According to r2SCAN, harmonic, Th2PbC in R-3m (element: Pb) has a one-dimensional root-mean-square displacement of lead at 298 K from r2SCAN of 0.138 Å.